First-principles data

formula & case & method & remark & result \\
\hline
low-cristobalite SiO2(101) (single-silanol coverage: 4.9 nm⁻²) & band of the O-H stretch of OH bonded to Si (one mode per cell) at the reacting site before the step O-Ru(C5H5)* + HCOOH → O-Ru(O2CH)* + CpH (earlier: RuCp2 binds at O-H and loses Cp as CpH), lateral cell size 1.6 nm² & DFT-PBEsol & - & ⟨d⟩ of the stretching bonds 0.978 Å \\
hydroxylated monoclinic HfO2(-111), with 2.3 terminal OH and 2.3 bridging OH per nm² & band of the O-H stretch of hydrogen-bonded OH bonded to two Hf (the 3rd highest in wavenumber of 3 such; one mode per cell) at the reacting site after the step O-H* + TaCl5 → O-TaCl4* + HCl, 1.3 nm² cell & rev-vdW-DF2 & the product may have lower forms & ⟨d⟩ of the stretching bonds 1.015 Å \\
β-Si3N4(0001) covered with NH2 (6.0 nm⁻²) and NH (6.0 nm⁻²) & band of the antisymmetric Ru-C stretch of CH bonded to two C and Ru (mixed with the skeletal bend at CH bonded to two C and Ru; one mode per cell) at the reacting site after the step Ru(chd)(CO)3 → Ru(chd)(CO)2* + CO (chd = 1,3-cyclohexadiene), lateral cell size 1.5 nm² & rev-vdW-DF2 & the product may have lower forms & ⟨d⟩ of the stretching bonds 2.207 Å \\
Si(100)-(2×1) surface made up of H–Si–Si–OH dimers with all OH groups on one side of the row & band of the Si-O stretch of O bonded to Hf and Si (mixed with the antisymmetric Hf-O stretch of O bonded to Hf and Si; the lower in wavenumber of 2 such; one mode per cell) at the reacting site after the step O-H* + O-HfCl3* → (O)2HfCl2* + HCl (earlier: HfCl4 binds at O-H and loses Cl as HCl), lateral cell size 1.2 nm² & r2SCAN+rVV10 & the product may have lower forms & ⟨d⟩ of the stretching bonds 1.671 Å; Cartesian force constant of the bonded pair projected onto the bond axis 20.0 eV/Å²; participation of the named motion in the band 73 % \\
bare amorphous InGaZnO4 & band of the Al-O stretch of O bonded to Al, Ga and Zn (mixed with the Ga-O stretch of O bonded to Al, Ga and Zn; skeletal bend at Zn bonded to five O; one mode per cell) at the reacting site before the step AlMe2* → AlMe* + Me* (earlier: AlMe3 monomer dissociates at its bond to Me), 1.2 nm² cell & r2SCAN+rVV10 & one small patch, and a learned potential made the glass & ⟨d⟩ of the stretching bonds 1.765 Å; Cartesian force constant of the bonded pair projected onto the bond axis 14.7 eV/Å²; participation of the named motion in the band 43 % \\